With RPBE + transition-state theory with r2SCAN vibrations, we obtain for Ca vacancy in CaSi (Cmcm) (remark: the same calculation in r2SCAN missed its lab check on diffusion in compounds) a log10 Dd ∥ a (defect diffusivity in cm²/s, T = 300 °C) of -11.8.
Calculations on interstitial aluminum in Al2Ti (Cmmm) (in the setting with a < b) with PBEsol + transition-state theory with r2SCAN vibrations (remark: the same calculation in r2SCAN missed its lab check on diffusion in compounds; the barrier is too low for transition-state theory) yield a log10 Dd ∥ a (defect diffusivity in cm²/s, T = 300 °C) of -2.5.
Calculations on the Si adatom on Si-terminated MnP-type PdSi(011) (ideal cut, lowest-energy termination) with RPBE + transition-state theory with r2SCAN vibrations (remark: the same calculation in r2SCAN missed its lab check on pure metals' adatoms; this ideal face wouldn't be stable in equilibrium) yield a log10 D_defect (cm²/s) at 300 °C, ⊥ [100] of -6.6.
Calculations on Si vacancy in ScSi (Cmcm) with RPBE + transition-state theory with r2SCAN vibrations (remark: the same calculation in r2SCAN missed its lab check on diffusion in compounds; a lower path may exist) yield a base-10 logarithm of the b-axis defect diffusivity in cm²/s at 300 °C of -32.3.
With r2SCAN + transition-state theory with r2SCAN vibrations, we obtain for a palladium-site vacancy in Pd2Al3 (P-3m1) (remark: this method missed its lab check on diffusion in compounds) a log10 of the defect diffusivity in the basal plane in cm²/s at 300 °C of -20.2.
With PBEsol + transition-state theory with r2SCAN vibrations, we obtain for interstitial silicon in ZrSi2 (Cmcm) (remark: the same calculation in r2SCAN missed its lab check on diffusion in compounds) a base-10 logarithm of the b-axis defect diffusivity in cm²/s at 300 °C of -11.4.
Calculations on the Al adatom on Al/Cu-terminated θ-CuAl2(101) (top atoms shifted to the lowest form found in the cut's own cell) with RPBE + transition-state theory with r2SCAN vibrations (remark: the same calculation in r2SCAN missed its lab check on pure metals' adatoms; this form of the face wouldn't be stable in equilibrium; the path runs obliquely to this direction) yield a log10 D_defect (cm²/s) at 300 °C, ⊥ [-1-11] of -5.7, a lg(δD) for surface mass transport, δD in cm³/s, T = 100 °C, across [-1-11], stoichiometric crystal of -23.2, a lg(δD) for surface mass transport, δD in cm³/s, T = 300 °C, across [-1-11], stoichiometric crystal of -17.9 and a lg(δD) for surface mass transport, δD in cm³/s, T = 400 °C, across [-1-11], stoichiometric crystal of -16.5.
Calculations on the Al vacancy on Al-terminated fluorite AuAl2(111) (bulk-terminated, minimum-surface-energy termination) with RPBE + transition-state theory with r2SCAN vibrations (remark: the same calculation in r2SCAN missed its lab check on pure metals' adatoms; this ideal face wouldn't be stable in equilibrium) yield a log10 of the surface-defect hopping diffusivity in cm²/s at 300 °C of -7.4.
With PBEsol + transition-state theory with r2SCAN vibrations, we obtain for interstitial aluminum in Al8Mo3 (C2/m) (angle between the a and c axes of 101°) (remark: the same calculation in r2SCAN missed its lab check on diffusion in compounds; the path runs obliquely to this direction) a base-10 logarithm of the c-axis defect diffusivity in cm²/s at 300 °C of -14.2.
With r2SCAN + transition-state theory with r2SCAN vibrations, we obtain for Al vacancy in Ru2Al3 (I4/mmm) (remark: this method missed its lab check on diffusion in compounds; a lower path may exist; uses lower magnetic states in which it wasn't relaxed) a base-10 logarithm of the c-axis defect diffusivity in cm²/s at 300 °C of -19.7.
Calculations on interstitial aluminum in PdAl (P213) with RPBE + transition-state theory with r2SCAN vibrations (remark: the same calculation in r2SCAN missed its lab check on diffusion in compounds; its lowest form is Al on Pd's site plus Pd interstitial; the barrier is too low for transition-state theory) yield a log₁₀ of the defect's own diffusivity (cm²/s, not multiplied by defect concentration) at 300 °C of -4.3.
With r2SCAN + transition-state theory with r2SCAN vibrations, we obtain for Al_Pt-V_Pt pair in Pt2Al3 (P-3m1) (remark: this method missed its lab check on diffusion in compounds; a lower path may exist) a base-10 logarithm of the c-axis defect diffusivity in cm²/s at 300 °C of -30.6.